We ran r2SCAN-D4//ωB97X-D3(BJ) on gaseous Mo(NtBu)2Me (name: bis(tert-butylimido)(methyl)molybdenum) (remark: not checked against measurements; a ground state's spin is unsure) and found that its adiabatic electron affinity (AEA) is 0.96 eV and its VDE of the anion is 1.07 eV.
When gaseous BMe2Br (name: bromodimethylborane) is calculated with PBE0-D3(BJ)//ωB97X-D3(BJ) (remark: not checked against measurements; the ion is at best metastable), the adiabatic electron affinity (AEA) is -0.14 eV and the VDE of the anion is 0.75 eV.
We ran ωB97M-V//ωB97X-D3(BJ) on gaseous Mo(EtCp)(CO) (name: carbonyl(ethylcyclopentadienyl)molybdenum) (remark: not checked against measurements; a ground state's spin is unsure) and found that its adiabatic electron affinity (AEA) is 0.66 eV and its VDE of the anion is 0.76 eV.
When gaseous Ru(NH2) (name: amidoruthenium) is calculated with B2GP-PLYP-D3(BJ)//ωB97X-D3(BJ) (remark: not checked against measurements; a ground state's spin is unsure), the adiabatic electron affinity (AEA) is 0.69 eV and the VDE of the anion is 0.71 eV.
We ran CCSD(T)//ωB97X-D3(BJ) on gaseous Si2Cl6 (name: hexachlorodisilane (HCDS)) (remark: not checked against measurements) and found that its adiabatic electron affinity (AEA) is 1.13 eV and its VDE of the anion is 2.63 eV.
When gaseous Mo(OH)4 (name: tetrahydroxomolybdenum) is calculated with CCSD(T)//ωB97X-D3(BJ) (remark: not checked against measurements; a ground state's spin is unsure), the adiabatic electron affinity (AEA) is 0.91 eV and the VDE of the anion is 2.18 eV.
We ran B2GP-PLYP-D3(BJ)//ωB97X-D3(BJ) on gaseous BiI (name: bismuth monoiodide) (remark: not checked against measurements; a ground state's spin is unsure) and found that its adiabatic electron affinity (AEA) is 1.72 eV.
When gaseous WI (name: tungsten monoiodide) is calculated with CCSD(T)//ωB97X-D3(BJ) (remark: not checked against measurements; includes a large, rough spin-orbit shift; a ground state's spin is unsure), the adiabatic electron affinity (AEA) is 1.77 eV.
When gaseous Ni(C2Me2)(CO)2 (name: (2-butyne)dicarbonylnickel) is calculated with r2SCAN-D4//ωB97X-D3(BJ) (remark: not checked against measurements; more diffuse functions might bind the anion more; the ion is at best metastable), the adiabatic electron affinity (AEA) is 0.27 eV and the VDE of the anion is 0.33 eV.
When gaseous MoOBr (name: bromooxomolybdenum) is calculated with B2GP-PLYP-D3(BJ)//ωB97X-D3(BJ) (remark: not checked against measurements; a ground state's spin is unsure), the adiabatic electron affinity (AEA) is 1.49 eV and the VDE of the anion is 1.51 eV.
We ran ωB97M-V//ωB97X-D3(BJ) on gaseous Co(NH3) (name: amminecobalt) (remark: not checked against measurements; a ground state's spin is unsure) and found that its adiabatic electron affinity (AEA) with the anion as a loose complex of fragments is 0.35 eV.
When gaseous Ni(CO)2(NMe3) (name: dicarbonyl(trimethylamine)nickel) is calculated with B2GP-PLYP-D3(BJ)//ωB97X-D3(BJ) (remark: not checked against measurements; the double hybrid and the other functionals disagree; spin-contaminated; more diffuse functions might bind the anion more; the ion is at best metastable; a dipole-bound anion wouldn't show in this basis), the adiabatic electron affinity (AEA) is -2.05 eV.
We ran r2SCAN-D4//ωB97X-D3(BJ) on gaseous Hf(OH) (name: hydroxohafnium) (remark: not checked against measurements; more diffuse functions might bind the anion more; the ion is at best metastable) and found that its adiabatic electron affinity (AEA) is 0.19 eV.
We ran PBE0-D3(BJ)//ωB97X-D3(BJ) on gaseous benzotriazole (remark: this method's mean absolute error is over its lab check's limit; more diffuse functions might bind the anion more; the ion is at best metastable; a dipole-bound anion wouldn't show in this basis) and found that its adiabatic electron affinity (AEA) is 0.01 eV.
When gaseous C4H7O2 (SMILES [CH]1COCCO1) is calculated with ωB97M-V//ωB97X-D3(BJ) (remark: not checked against measurements), the adiabatic electron affinity (AEA) is 0.33 eV.
When gaseous SiMe(OEt) (name: ethoxo(methyl)silicon) is calculated with CCSD(T)//ωB97X-D3(BJ) (remark: not checked against measurements; more diffuse functions might bind the anion more; the ion is at best metastable), the adiabatic electron affinity (AEA) is 0.09 eV and the VDE of the anion is 0.22 eV.